Computed values

SiC (P63/mmc) | r2SCAN+rVV10 | mass per unit volume: 2.24 g/cm³ | energy relative to competing phases: 564 meV per atom | cohesive energy E_c: 6.02 eV atom⁻¹; vs lab value: SiC (4H, P63mc): density = 3.2 g/cm³; SiC (phase not stated): cohesive energy = 6.34 eV per atom